DFT results

Y4N2STe2 (C2/m, no. 12), neutral vacancy on the Te sublattice (VTe), 27-atom cell, from the pure elements | r2SCAN+D3(BJ)-ATM (remark: doubtful: it includes the strain energy of another functional's geometry) | defect formation enthalpy ΔHf 3.85 eV